Compound & Case & Method & Remark & net atomic charge of Co in the first product by Hirshfeld partitioning [e] \\
\hline
the gas-phase abstraction Co(tmeda)Cl2 + OH → Co(CH3N(CH3)CH2CHN(CH3)CH3)Cl2 + H2O & tmeda: tetramethylethylenediamine & ωB97X-D3(BJ) & spin-contaminated & 0.24 \\